DFT results

formula  space group  functional  mass density [g cm⁻³]  E$_{coh}$ per atom [eV atom⁻¹]
CsCuCdTe2  Cmme  r2SCAN+rVV10  5.46  2.87